Formula; Symmetry; Case; Method; Remark; Result
CoNi7Ge4; Pm, no. 6; neutral Ni vacancy (site 3 of 7), 24-atom host supercell, chemical potentials taken from the elemental phases; LDA; doubtful: it includes the strain energy of another functional's geometry; energy of formation 0.84 eV
Rb2AgAsS4; P-1, no. 2; -; HSE06; -; "calculated max. energy gap near E_F 2.710 eV; calculated ε(lowest unoccupied) − ε(highest occupied) 2.710 eV"
ScIn3AlN5; Imm2, no. 44; (100) surface, 6.9 Å thin film; LDA; -; ionization potential (IP) 5.12 eV
Ag2Al; Cm, no. 8; -; LDA; -; near-Fermi-level density of states (DOS, window half-width ≈ 0.4 eV) 0.273 states/eV per atom
Na2H4AlO4Cl; P4/nmm, no. 129; neutral Cl self-interstitial, 48-atom host supercell, chemical potentials taken from the elemental phases; HSE06; doubtful: it includes the strain energy of another functional's geometry; energy of formation 2.37 eV
CaHOAt; C2/m, no. 12; -; HSE06; -; cell volume per atom 22.7 Å^3/atom
K2PdS2; Pbam, no. 55; (100) surface, 10.2 Å thin film; HISS; -; electron affinity 3.02 eV
HfNb3Pt4Ge4; Pm; -; PBEsol; -; heat of formation -0.69 eV atom⁻¹
Zr4NiCu; P4/mcc, no. 124; -; r2SCAN; -; near-Fermi-level density of states (DOS, window half-width ≈ 0.4 eV) 1.119 states/eV per atom
Zr2Ni3CuGa2; P3m1, no. 156; Sn at the Ga position (next to 3 Cu and 3 Ni), substitution level 1/8; PET-MAD-S 1.6 (machine-learned potential); -; substitution energy 0.36 eV
Sr3GeO; Pnma, no. 62; (100) surface, 10.6 Å thin film; r2SCAN+D3(BJ)-ATM; -; ionization potential (IP) 1.88 eV
half-Heusler MnRhSb; -; (110) surface, 6.4 Å thin film; WC; -; WF 4.44 eV
MgTaPt2; P4/mmm, no. 123; (110) surface, 10.1 Å thin film; HISS+SOC; doubtful; near-Fermi-level density of states (DOS, window half-width ≈ 0.2 eV) 0.409 states/eV per atom
Nb2IrPdSi2; Pmc21; (010) surface, 14.6 Å film; LDA; -; WF 4.47 eV
LaY4Al5; P4/mmm, no. 123; -; PET-OMat-S (machine-learned potential); -; cell volume per atom 24.1 Å^3/atom
D019 WIr3; -; -; vdW-DF; -; near-Fermi-level density of states (DOS, window half-width ≈ 0.4 eV) 0.585 states/eV per atom
AuSbS2; P-1, no. 2; (010) surface, 11.6 Å thin film; PBEsol; -; ionization potential (IP) 5.24 eV
CaMgSb; I4/mmm, no. 139; Hf at the Ca position, substitution level 1/18; r2SCAN+SOC; doubtful: it includes the strain energy of another functional's geometry; substitution energy 2.09 eV
B-V2O5; C2/c, no. 15; Ir at the vanadium position, substitution level 1/8; r2SCAN+rVV10; -; "total spin magnetic moment of the cell 2 μ_B; maximum local spin moment 0.777 μ_B"
MgBe2S3; Cc; (010) surface, 16.4 Å film; LAK; -; electron affinity 2.41 eV
K2LiNiF6; Fm-3m, no. 225; Cs at the K position, substitution level 1/6; HSE06; doubtful: the cells may differ in a second way, such as a distortion that only some of them made, so their differences needn't come from the stated change; substitution energy 0.74 eV
Ag7Cu; I4/mmm, no. 139; neutral Cu vacancy, 32-atom simulation cell, Ag-rich chemical potentials; BEEF-vdW; doubtful: it includes the strain energy of another functional's geometry; energy of formation 0.88 eV
CaMnSb2; P4/nmm, no. 129; -; MACE-MPA-0 (machine-learned potential); not the ground state; cell volume per atom 25.4 Å^3/atom
CsCuSe; Cmcm, no. 63; (100) surface, 8.2 Å thin film; PBEsol; -; ionization potential (IP) 2.80 eV
Y3Bi2S; P-3m1, no. 164; (11-20) surface, 8.4 Å thin film; HSE06; doubtful; WF 3.52 eV
MoWS2Te2; P-6m2; Nb substituting for Mo, 1 in 4; r2SCAN; doubtful: it includes the strain energy of another functional's geometry; substitution energy -0.34 eV
RaSr2S3; P-3m1, no. 164; neutral Ra vacancy, calculated in a cell of 24 atoms; r2SCAN; doubtful: the moment doesn't fit the electron count, so bands are partly filled on this k-mesh; "total spin magnetic moment of the cell 1.681 μ_B; maximum local spin moment 0.194 μ_B"
SnSeTe; C2/m, no. 12; -; r2SCAN; -; calculated E_gap 0.00 eV
LaScSn6; P4/mmm, no. 123; neutral Sc-on-Sn antisite defect (next to 4 Sc and 8 Sn), 32-atom host supercell, chemical potentials taken from the elemental phases; SG4; doubtful: it includes the strain energy of another functional's geometry; energy of formation -0.99 eV
SrCa5Sn10; Amm2, no. 38; -; HISS; -; cell volume per atom 29.2 Å^3/atom
Na2TlFeO4; P2/m, no. 10; Sn at the Tl position, substitution level 1/4; r2SCAN0; doubtful: the run may have ended in a false, metastable or unconverged electronic or spin state; "calculated max. energy gap near E_F 2.928 eV; calculated ε(lowest unoccupied) − ε(highest occupied) 0.000 eV; total spin magnetic moment of the cell 0.000 μ_B; maximum local spin moment 4.182 μ_B"
Nb5Ir4Rh; P4/mmm, no. 123; -; SG4; doubtful: it includes the strain energy of another functional's geometry; heat of formation -0.52 eV atom⁻¹